Formula & System & Method & Result \\
\hline
hydroxylated α-cristobalite SiO$_{2}$(101) (single silanols, 4.9 OH/nm²) & reaction O-H* + SnEt4 → O-SnEt3* + C2H6 (first ligand exchange), 1.63 nm² cell & r2SCAN+rVV10 & TS bond length of the new H-C bond 1.31 Å; TS bond length of the new Sn-O bond 2.84 Å; TS bond length of the scissile O-H bond 1.36 Å; TS bond length of the scissile Sn-C bond 2.39 Å; TS imaginary frequency (lower bound) 967 cm^-1 \\
otherwise clean InAs(001)-β2(2×4) surface & reaction PH3(g) + CH3* → PH2* + CH4(g) (exchange with a surface group; the molecule's H atom bonds to the surface group's C atom, and the rest of the molecule stays on the surface) at a surface In atom at the trench's edge, a neighbouring As bears H, 2.96 nm² cell & r2SCAN+rVV10 & transition-state interatomic distance of the H–C bond made in the reaction 1.42 Å; TS bond length of the P–H bond that is cleaved 1.77 Å; TS bond length of the In–C bond that is cleaved 2.40 Å; lower bound on the TS imaginary frequency 1232 cm^-1 \\